r2SCAN+rVV10 predicts that a 3-atom Ag cluster on TiN(111) capped by 1 ML F occupying the N sites of the following layer (lowest flat-lying form) (remark: an idealized termination) has a shortest intracluster Ag–Ag distance of 2.66 angstrom, a minimum distance to surface F atoms of 2.78 angstrom, a Bader net charge on the supported cluster (positive = electron-deficient) of 0.67 e, a Σm_Hirshfeld over the cluster atoms (spin only) of 0.0 μB and an E<sub>adh</sub>, frozen free-cluster reference (positive = bound) of 0.80 eV.
a mean-field microkinetic model on rev-vdW-DF2 (worse than guessing on published processes) predicts that the AB-type thermal ALD process for Ir on Ir(111) (A = [Ir(chd)(EtCp)], B = CH<sub>3</sub>CH<sub>2</sub>OH) (doses: 10 Pa for 2 s then 100 Pa for 10 s, with 5 s purges, chd: 1,3-cyclohexadiene) (remark: this model missed its lab check; the model has no sink for the precursor's carbon, so any that stays limits growth; no growth of Ir, with solid C favoured; that may be false, as this functional puts deposition too far uphill) has a net Ir atom uptake per ALD cycle at 100 °C of 0.00 atoms/nm², a net Ir atom uptake per ALD cycle at 200 °C of 0.00 atoms/nm², a net Ir atom uptake per ALD cycle at 300 °C of 0.00 atoms/nm² and a net Ir atom uptake per ALD cycle at 400 °C of 0.00 atoms/nm².
r2SCAN+rVV10 predicts that AlCl3 adsorbed on β-Si3N4(0001) with 6.0 Cl and 6.0 NH per nm² (coverage 0.67 per nm², intact) (remark: not checked against measurements) has an adsorption energy per half Al<sub>2</sub>Cl<sub>6</sub> molecule consumed, free Al<sub>2</sub>Cl<sub>6</sub> as reference of 0.23 eV.
r2SCAN ΔSCF gives an O atom (of a hydroxyl; neighbours Zn at 1.95 Å (which has 4 O), Zn at 2.04 Å (2 O), Zn at 2.08 Å (5 O); H at 0.995 Å; 0.99 Å from the defect) at interstitial H (charge -1; as a hydroxyl; nearest metals Zn at 2.4 Å, Zn at 2.5 Å, Zn at 2.6 Å, Zn at 2.8 Å and Ga at 2.8 Å) in amorphous Ga-Zn oxide (Ga:Zn = 2:1) (remark: a learned potential made the glass; metals trap two of the electrons, and in HSE06 such forms are almost never as stable as charge +1; includes a lasting rearrangement of the glass; without the cell's charged background, about 0.2 eV higher per unit of positive charge) a ΔBE(O 1s) relative to the O mean in the defect-free film of 0.68 eV.
B2GP-PLYP-D3(BJ)//ωB97X-D3(BJ) predicts that the gas-phase dissociative electron attachment e⁻ + GeH3(iBu) → GeH2(iBu) + H⁻ (remark: not checked against measurements) has a thermochemical reaction threshold ΔE(0 K) of 3.00 eV.
GGA-PBEsol predicts that La-doped rocksalt Al<sub>0.83</sub>Sc<sub>0.17</sub>N with 4.17% of the cation sites substituted (stress-free, one quasi-random Al38Sc8La2N48 cell) (remark: not checked against measurements) has an a lattice parameter of 4.208 angstrom.
HSE06 on r2SCAN+rVV10 geometries predicts that rutile TiO2 with 2 Y for Ti and 1 O vacancy in 8 formula units (lowest arrangement found, (110) film clamped to the lattice of RuO2, space group Cm) (remark: not checked against measurements; the rutile cell is partly reconstructed; for one orientation of the dopants) has a computed band gap E<sub>g</sub> of 4.42 eV.
B2GP-PLYP-D3(BJ)//ωB97X-D3(BJ) predicts that the gas-phase electron-impact dissociative ionization e + IrH(CO)<sub>2</sub> → IrH(CO)⁺ + CO + 2e (remark: not checked against measurements) has a thermochemical reaction threshold ΔE(0 K) of 10.61 eV.
GGA-PBEsol predicts that Cl at the Rh/TiN coincidence phase boundary with (111) planes facing each other and N-terminated TiN (one solute atom per 1.00 nm², matched at 16:13 surface cells, rotated by 13.9°, TiN strained by -0.4% and -0.4%) (remark: the same calculation in r2SCAN missed its lab check; an idealized interface, with no sites tried inside the TiN) has a change in Griffith work of interfacial separation per solute atom (Rice-Wang, negative if embrittling), solute on the rhodium fracture surface of -3.56 eV.
transition-state theory on rev-vdW-DF2//r2SCAN+rVV10 gives the reaction O-H* + RuCpEt(CO)2 → O-Ru(C5H5)(CO)2* + C2H6 (RuCpEt(CO)2 = dicarbonyl(cyclopentadienyl)(ethyl)ruthenium) on a-Ta<sub>2</sub>O<sub>5</sub> (4.7 OH/nm²) (1.27 nm² cell, gas at 10 Pa) (remark: this method missed its lab check on sticking probabilities; one patch of a glass that a learned potential made; the slab has a lower form) an activation energy for reaction out of the adsorbed state from the Arrhenius equation at 250 °C of 0.95 eV, a log10(k/s⁻¹) from the adsorbed state at 250 °C of 3.4, a lg(k<sub>rev</sub>/s⁻¹), T = 250 °C of -1.5 and a log10 γ (γ = reaction probability per collision) at 250 °C of -6.5.
optB88-vdW//rev-vdW-DF2 predicts that Ir(C<sub>2</sub>H<sub>4</sub>)<sub>2</sub>* → Ir(C<sub>2</sub>H<sub>4</sub>)* + C<sub>2</sub>H<sub>4</sub>* over the Si-terminated (011) facet of IrSi (b < a < c) (remark: the same calculation in rev-vdW-DF2 missed its lab check; only an estimate, as no saddle converged) has a reaction barrier measured from the adsorbed reactant of 1.11 eV.
rev-vdW-DF2 with HSE06 band edges predicts that Sc on Hf's site in HfO2 (P42/nmc) (with the pure elements as reservoirs) (remark: not checked against measurements) has a formation energy with the Fermi level at midgap of 0.42 eV and a favored charge state for the Fermi level at the gap center of -1 e.